Calculated properties

interstitial O2 molecule in a-GaZnO with Ga:Zn = 1:2, at a site beside a void where it rests at charge 0 as a triplet O2 molecule, with O bonded to no metal, and O bonded to Zn at 2.49 Å by r2SCAN (remark: a learned potential made the glass; not checked against measurements, and a related check on crystals missed; one site in one model) → defect correlation energy U_eff 0.09 eV
oxygen interstitial close to the amorphous Al2O3/amorphous InGaZnO4 interface, 2.3 Å into the amorphous Al2O3 from interface 1, bonded to 1 Al + 1 In + 1 O at charge +1, bonded to 2 Al + 1 In at charge -2 by HISS (remark: one site in one model; includes a wider rearrangement of the stack; the defect moves or rebonds away from this site; not converged with the cell's size; its depth differs with its charge; the same calculation in HSE06 missed its lab check) → effective U for charge state -1 -0.59 eV
missing C atom near the SiO2/4H-SiC(1-100) interface, 2.0 Å into the 4H-SiC from interface 1, at a site bonded to 4 Si by HISS (remark: one site in one model; the same calculation in HSE06 missed its lab check) → effective U for charge state -1 -0.02 eV
Si3N4/GaN(1-100) interface with a nearby nitrogen vacancy, 0.5 Å into the GaN from interface 2, at a site bonded to 3 Ga + 1 Si by TASK (remark: one site in one model; includes a wider rearrangement of the stack; not converged with the cell's size; the same calculation in HSE06 missed its lab check) → effective U for charge state +1 1.89 eV
near-interface H interstitial in Si3N4/Si(111), 1.3 Å into the amorphous Si3N4 from interface 2, bonded to 1 N at charge +1, bonded to 1 N at charge -1 by HISS (remark: one site in one model; its rebonding leaves an atom further out short of a bond; the H stays a proton, with its electrons on the stack's own atoms; not converged with the cell's size; the same calculation in HSE06 missed its lab check) → effective U for charge state 0 0.16 eV
substitutional N on an O site near the amorphous HfO2/amorphous SiO2 interface, 1.3 Å into the amorphous HfO2 from interface 1, at a site bonded to 3 Hf by r2SCAN (remark: one site in one model; a nearby site is lower; a lower state of another sort isn't counted; includes a wider rearrangement of the stack; not converged with the cell's size; an unsure charge correction; the same calculation in HSE06 missed its lab check) → effective U for charge state +4 -0.51 eV, effective U for charge state +3 -0.18 eV
Ga_Si near the SiO2/GaN polar-face interfaces, 2.0 Å into the amorphous SiO2 from interface 2, the N face, (000-1), of GaN against SiO2, at a site bonded to 1 N + 3 O by r2SCAN (remark: one site in one model; involves a charge at which the stack's own anions bond to each other; the same calculation in HSE06 missed its lab check) → effective U for charge state 0 0.99 eV
O vacancy near the interface of orthorhombic Hf0.5Zr0.5O2(100) on amorphous Al2O3, 0.1 Å into the amorphous Al2O3 from interface 2, at a site bonded to 2 Al + 1 Hf + 1 Zr by HISS (remark: one site in one model; a broken-symmetry spin state; the same calculation in HSE06 missed its lab check) → effective U for charge state -1 0.46 eV
interstitial H near the interface of HfO2 on Si(001), 0.6 Å into the amorphous HfO2 from interface 2, the lower (001) face of Si against HfO2, bonded to 1 O at charge +1, bonded to 1 Si at charge -1 by r2SCAN (remark: one site in one model; the same calculation in HSE06 missed its lab check) → effective U for charge state 0 -1.45 eV
interstitial H near the HfO2/GaAs(110) interface, 1.7 Å into the amorphous HfO2 from interface 2, the lower (110) face of GaAs against HfO2, bonded to 1 O at charge +1, bonded to 1 Ga + 1 Hf at charge -1 by HSE06 (remark: one site in one model; the H stays a proton, with its electrons on the stack's own atoms; its depth differs with its charge; this method missed its lab check) → effective U for charge state 0 -1.34 eV
substitutional N on an O site near the amorphous HfO2/amorphous InGa3Zn2O8 interface, 0.1 Å into the amorphous InGa3Zn2O8 from interface 1, at a site bonded to 2 Hf + 1 In by HSE06 (remark: one site in one model; includes a wider rearrangement of the stack; not converged with the cell's size; this method missed its lab check) → effective U for charge state +4 0.51 eV, effective U for charge state +3 0.46 eV
H interstitial in the interfacial region of amorphous Al2O3 on the (-201) surface of β-Ga2O3, 4.7 Å into the amorphous Al2O3 from interface 1, bonded to 1 O at charge +1, bonded to 2 Al at charge -1 by HSE06 (remark: one site in one model; its depth differs with its charge; this method missed its lab check) → effective U for charge state 0 -3.38 eV